Task: estimate the GGA-PBEsol result for Hf-doped SrTiO3 perovskite (3 Hf replacing Ti per 8 f.u.) (one quasi-random cell, stress-free) (remark: not checked against measurements).
Answer: formation energy relative to 0.625 perovskite SrTiO3 + 0.375 perovskite SrHfO3 65.1 meV per formula unit